Simulation summary

Calculations on perovskite SrTiO3 with 2 Sc for Ti and 1 O vacancy in 8 formula units (lowest arrangement found, stress-free, space group P1, pseudocubic axes a ≤ b ≤ c) with PBEsol (remark: not checked against measurements; omits the quantum motion that keeps real SrTiO3 non-polar; includes local shifts around the defects) yield an average polar displacement of Ti along a of 0.057 Å, a mean Ti polar displacement ⟨ub⟩ of 0.038 Å and a polar displacement parallel to c averaged over titanium sites of 0.032 Å.
With PBE0-D3(BJ), we obtain for the gas-phase reaction Zn(acac)2(NMe3) → Zn(acac)2 + NMe3 (acac: acetylacetonato) an interatomic distance from zinc to the nitrogen atom of the leaving ligand in the reactant of 2.146 Å, a total Mayer-Wiberg bond order to the leaving ligand of 0.15, a relaxed force constant (1/compliance constant) of the scissile bond of 75 N/m, a sum of Bader atomic charges over the leaving ligand in the reactant of 0.11 e and an electronic dissociation energy to frozen fragments of 123 kJ/mol.
Calculations on an O–Hf defect pair (O_i–Hf_Si) in low quartz (SiO2) (charge -1, spin 1/2, about C1 symmetry, nucleus: Si with 4 O at 1.59 to 1.63 Å, 2.96 Å from the atom with the most spin) with HSE06 yield a N↑ − N↓ in the atom's Voronoi cell of 0.000 electrons.
With DD-RSH-CAM, we obtain for a S dopant on a Se site in gamma-InSe (at the 3a Wyckoff position with 3 In nearest neighbours, average distance 2.65 Å) an only stable charge state of 0.00 e.
Calculations on the reaction O-H* + Mo(NMe2)4 → O-Mo(NMe2)3* + HNMe2 (Mo(NMe2)4 = tetrakis(dimethylamido)molybdenum) on hydroxylated monoclinic ZrO2(-111), with 4.5 bridging OH per nm² (1.33 nm² cell, gas at 10 Pa) with transition-state theory on rev-vdW-DF2//r2SCAN+rVV10 (remark: this method missed its lab check on sticking probabilities; a lower path may exist; its electronic state is in doubt) yield a log10 of the reactive uptake coefficient at 250 °C of -5.8.
With ωB97M-V//ωB97X-D3(BJ), we obtain for the gas-phase DEA reaction SeO2Cl2 + e⁻ → SeOCl2⁻ + O (remark: not checked against measurements) a thermochemical threshold at 0 K of -0.72 eV.
Calculations on the gas-phase ion-pair dissociation e⁻ + BiH2 → BiH⁺ + H⁻ + e⁻ with PBE0-D3(BJ)//ωB97X-D3(BJ) (remark: not checked against measurements) yield a thermochemical threshold at 0 K of 9.65 eV.
Calculations on tricarbonyl(2,3-dimethylbutadiene)ruthenium adsorbed on Ru(0001), with a full layer of H in fcc hollows (intact molecule, surface coverage 0.99 nm^-2) with r2SCAN+rVV10 yield a slab deformation energy of 0.00 eV, a deformation energy of the adsorbate of 0.01 eV, an E_int between the deformed adsorbate and surface of -0.69 eV and an adsorption energy contribution from nonlocal vdW correlation of -0.57 eV.
Calculations on gaseous Cu(SiH2Cl) with ωB97X-D3(BJ) yield a dipole moment of 4.49 D.
With DD-r2SCAN, we obtain for a Ni dopant on a Si site in zinc-blende SiC (M_tot = 1 μ_B at q = +1, M_tot = 2 μ_B at q = 0) a (+1/0) charge transition level above the VBM of 0.61 eV and a (+1/0) charge transition level below the CBM of 1.99 eV.
With HSE06 on r2SCAN geometries, we obtain for an O atom (bonded to 1 In, 1 Ga and 2 Zn at 1.88 to 2.37 Å) in amorphous InGaZnO_x (In/Ga/Zn molar ratio 2/1/1) (defect-free quenched configuration #6) (remark: such values missed their lab check; a learned potential made the glass) a ¹⁷O C_Q of 2.88 MHz.
Calculations on the gas-phase ion-pair dissociation e⁻ + PFBr2 → PBr2⁺ + F⁻ + e⁻ with B2GP-PLYP-D3(BJ)//ωB97X-D3(BJ) (remark: not checked against measurements) yield a thermochemical threshold at 0 K of 9.84 eV.
Calculations on a free-standing (100) film of 8 cation layers cut from rock salt (Fm-3m) MgO (in-plane lattice relaxed, with areas as cut, bare) with r2SCAN on r2SCAN+rVV10 geometries (remark: not checked against measurements) yield an E_surf (mean of both faces) of 1.07 J/m², an energy relative to the bulk rock salt (Fm-3m) phase of 146.5 meV per cation and a magnitude of the vacuum-level step across the film of 0.00 eV.
Calculations on the fcc Cu(111) / 12 S atoms per nm² / fcc Cu(111) junction (listed from the bottom up, close-packed rows parallel, the two leads aligned) with r²SCAN (remark: an idealized interface) yield a mean net atomic charge of interlayer S (Bader analysis) of -0.77 e and a d_min(S-Cu) of 2.22 Å.
Calculations on the reaction Zn* + Hdmae(g) → Zn(dmae)* + H* (on O) (dmae = 2-dimethylaminoethoxide) at a top Zn atom (originally bonded to 3 O) on wurtzite-type ZnO(10-10), clean surface (1.34 nm² surface cell) with ωB97M-V//r2SCAN+rVV10 (remark: not checked against measurements) yield a ΔE of ligand uptake of -2.42 eV.
With r²SCAN, we obtain for ZrNi4P2 (space group #136) a lattice parameter along the a axis of 6.895 Å and a c lattice constant of 3.546 Å.
With r²SCAN, we obtain for an O atom (bonded to 3 Ga and 1 Zn; 2.57 Å from the defect) at an O vacancy (charge 0; the missing O was bonded to 3 Ga; nearest metals Ga at 1.4 Å, Ga at 1.5 Å, Ga at 2.1 Å, Ga at 3.2 Å and Ga at 3.3 Å) in amorphous gallium-zinc oxide (5:1 Ga:Zn) (remark: not checked against measurements; a learned potential made the glass; with the core hole its sign may differ) an initial-state contribution to the O 1s binding energy shift from the average over O atoms in the defect-free film of 0.24 eV and a defect-induced initial-state shift in the O 1s binding energy of the same atom of -0.20 eV.
With HSE06, we obtain for a Ge atom (bonded to 4 Ge at 2.46 to 2.57 Å; 2.0 Å into the Ge from the interface) in a stack of nitrided GeO2 film on the Ge(001) substrate (remark: one small model of the interface) a ground-state Ge partial charge from intrinsic atomic orbitals of -0.03 e.
Calculations on N(CH3)3_ads → CH3N(CH2)CH3_ads + H_ads on aluminum-terminated theta-phase CuAl2(001) with optB88-vdW//rev-vdW-DF2 (remark: the same calculation in rev-vdW-DF2 missed its lab check) yield an energy barrier for the surface reaction from the adsorbed initial state of 1.51 eV and a TS energy vs. gas-phase reactant of 0.47 eV.
With HSE06 (partly with r2SCAN force constants) + T-matrix and Boltzmann transport, we obtain for Mo on Sn's site in rutile SnO2 (space group P42/mnm) (charge +2, no free-carrier scattering, 1e20 defects/cm³, averaged over directions) (remark: the same calculation in r2SCAN missed its lab check on dopants that give free carriers; the defect's scattering is probably a little low; the change in the bonds probably reaches beyond the atoms calculated) a κph at T = 200 K of 48.0 W/(m K), a κph at T = 400 K of 25.3 W/(m K) and a κph at T = 600 K of 17.3 W/(m K).
Calculations on a neutral Tc atom interacting with a second neutral Tc atom in vacuum (b = 0 trajectory on the lowest electronic state found, as a function of relative translational energy) with scalar-relativistic MP2 (remark: not checked against measurements; far from CCSD(T), as second order isn't enough) yield a minimum interatomic separation R_min in a collision at 30 eV of 1.306 Å.
Calculations on the vapor-phase conversion of Pt(CH3)2(CO)2 into PtH(SiH3)(CH3)2(CO)2 via SiH4 oxidative addition with ωB97X-D3(BJ) yield an activation entropy at 298 K and 1 bar relative to the separated reactants on the singlet surface of -149.2 J/(mol K) and a ZPVE term in the enthalpy barrier for the singlet channel with respect to infinitely separated reactants of 4.9 kJ/mol.
With r²SCAN, we obtain for Ti on Ta's site in amorphous Ta50N32O18 (mean over sites) (remark: not checked against measurements; a learned potential made the glass; sites were chosen for an easy hop of the host's atom) a vacancy binding energy, Eb, with a neighbouring Ta vacancy (positive if attractive) of 0.02 eV, a migration energy for exchange with a neighbouring Ta vacancy of 1.13 eV and an activation energy offset from tantalum self-diffusion by vacancy hopping (migration energy difference minus vacancy binding energy) of -0.38 eV.
Calculations on the Ni adatom on NiAl(110) (CsCl-type, Al/Ni-terminated) (ideal bulk termination) with RPBE + transition-state theory with r2SCAN vibrations (remark: the same calculation in r2SCAN missed its lab check on pure metals' adatoms) yield a log10[Dd (cm²/s)] across [001] at T = 300 °C of -5.6, a log10 of the surface diffusion coefficient for mass transport times layer thickness, δD_s in cm³/s, at 100 °C across [001] for the stoichiometric crystal of -32.5, a log10 of the surface diffusion coefficient for mass transport times layer thickness, δD_s in cm³/s, at 300 °C across [001] for the stoichiometric crystal of -24.6 and a log10 of the surface diffusion coefficient for mass transport times layer thickness, δD_s in cm³/s, at 400 °C across [001] for the stoichiometric crystal of -22.4.